At the time-dependent r²SCAN level, CuLa₂Sb₄ [P-4m2] shows a main peak position of the TDDFT energy-loss function of 15.0 eV. According to Ziman's formula (on r²SCAN's electron-phonon coupling, with PBEsol's spin-orbit correction), AuSb [P6₃/mmc] (spin-orbit: if heavy) has a r2SCAN phonon-limited temperature coefficient of resistivity α at 300 K with any correction for spin-orbit coupling of 0.340 % per K. At the HSE06 level, Li₂SiS₃ [Cmc2₁] shows a calculated smallest valence-to-conduction band separation at the same k-point of 4.35 eV. According to derived from AMSET without the carriers' screening of phonons (r²SCAN's bands fitted to HSE06's, with spin-orbit coupling), and from the phonons' Boltzmann equation (r²SCAN+rVV10), lead hexaselenohypodiphosphate [P2₁/c] has a p-type zT_max at 900 K with κ_lat extrapolated from 300 K of 0.96. At the r²SCAN+rVV10 level, HfRbSe₂ (10-11) [P-3m1] shows an electron work function of 2.5 eV. At the r²SCAN+rVV10 level, LiMgVO4 [Cmcm] shows a crystal density of 3.27 g cm⁻³, an energy above the convex hull of competing phases of -5 meV per atom and a cohesive energy of the solid of 5.59 eV atom⁻¹. At the r²SCAN+rVV10 level, the (101) surface of SiSeS [C2/m] shows an ionization potential of 6.2 eV. According to r2SCAN, GaZnBa [P-6m2] has a median-to-maximum ratio of the plasma frequencies along the three principal axes of 1, a solar absorptance α_s (flat surface) of 43 %, a daylight transmittance at a film thickness of 10 nm of 50 %, a plasmonic FOM (−Re ε/Im ε) at 633 nm of 0.74, an optical reflectance for 633 nm light of 58 % and a difference in reflectivity between polarization directions at a wavelength of 633 nm of 34 points.